O vacancy near the interface of SiO2 on polar 4H-SiC surfaces, 3.1 Å into the amorphous SiO2 from interface 1, the Si face, (0001), of 4H-SiC against SiO2, total charge 0, reaction: Si-Si + a free H atom → Si• + H-Si, or a bridge of H
functional: r2SCAN + harmonic transition-state theory
remark: one path at one site in one model; the reactants have a lower arrangement; only H's modes are counted, with one too many at the saddle; no tunnelling; not checked against measurements
KIE (k_H/k_D) of the forward reaction at 125 °C: 0.6
KIE (k_H/k_D) of the forward reaction at 400 °C: 0.8

clean NiAl(110), ordered monolayer of the phosphonic acid C11H26NO3P (R-PO(OH)2 → RPO3H* + ½ H2, R = 11-aminoundecyl), 4.33 × 10¹⁴ molecules/cm², 1 per cell
functional: r2SCAN+rVV10 on rev-vdW-DF2 geometries
remark: not checked against measurements
ΔE_rxn per molecule (vs uncoated surface + gas, negative if favourable): -3.32 eV
WF of the uncoated surface: 4.90 eV